DFT results

r2SCAN+rVV10 gives NaTl₂NpTe₄ (P2/m) a dNN(Np–Te) of 3.08 Å, a dNN(Tl–Te) of 3.17 Å and a dNN(Na–Te) of 3.21 Å. r2SCAN+U+rVV10 gives NiAl₂Br₈ (C2/c) a dNN(Al–Br) of 2.26 Å and a dNN(Ni–Br) of 2.56 Å. r2SCAN meta-GGA gives MoPt₂ (Cmcm) a dNN(Mo–Pt) of 2.74 Å. r2SCAN+U+rVV10 gives CsBaFe₂Br₈ (P1) a dNN(Fe–Br) of 2.32 Å, a dNN(Ba–Br) of 3.14 Å and a dNN(Cs–Br) of 3.53 Å. r2SCAN meta-GGA gives Sr₂Sc₂Ge₂O (I4/mmm) a dNN(Sc–O) of 2.20 Å, a dNN(Sr–O) of 2.79 Å and a dNN(Sc–Ge) of 2.92 Å. r2SCAN meta-GGA gives CuAg₇ (P4/mmm) a dNN(Cu–Ag) of 2.69 Å and a smallest silver–silver separation d_min of 2.88 Å. r2SCAN meta-GGA gives Y₅Pt₂Au₂ (Cmce) a smallest platinum–platinum separation d_min of 2.78 Å, a dNN(Y–Pt) of 2.94 Å and a dNN(Y–Au) of 2.98 Å. r2SCAN meta-GGA predicts that Ni₂PdSb (Pmmn) has a dNN(Ni–Sb) of 2.58 Å and a dNN(Ni–Pd) of 2.64 Å. r2SCAN+rVV10 gives C₂₄H₁₈N₄ (P-1) a dNN(C–H) of 1.08 Å, a dNN(C–N) of 1.29 Å and a smallest carbon–carbon separation d_min of 1.39 Å. r2SCAN meta-GGA predicts that Ti₆AlC₄ (Cmcm) has a dNN(Ti–C) of 2.05 Å and a dNN(Ti–Al) of 2.63 Å. r2SCAN+rVV10 gives C11H10O3 (P21) a dNN(C–H) of 1.08 Å, a dNN(C–O) of 1.21 Å and a smallest carbon–carbon separation d_min of 1.35 Å. r2SCAN+rVV10 predicts that K4PuO4 (P-1) has a dNN(Pu–O) of 1.96 Å and a dNN(K–O) of 2.60 Å.